First-principles data

the reaction cyclo[C(C(CH2)2)CH(O)CHC(C)CHCH]* → cyclo[C(C(CH)(CH2))CH(O)CHC(C)CHCH]* + H* on Ru(0001) by rev-vdW-DF2 -> breaking C-H bond distance at the TS 1.58 Å, modulus of the imaginary harmonic frequency of the transition structure on a rigid slab 916 1/cm, Q_ads^TS (Bader, net) -1.66 e, E_ZPE(TS) − E_ZPE(IS) -0.17 eV
Mo(CH2CHCH2)2* dissociation to Mo(CH2CHCH2)(CH2CHCH)* + H* at the (110) surface of molybdenum by rev-vdW-DF2 -> breaking C-H bond distance at the TS 1.68 Å, modulus of the imaginary harmonic frequency of the transition structure on a rigid slab 975 1/cm, Q_ads^TS (Bader, net) -2.15 e, E_ZPE(TS) − E_ZPE(IS) -0.15 eV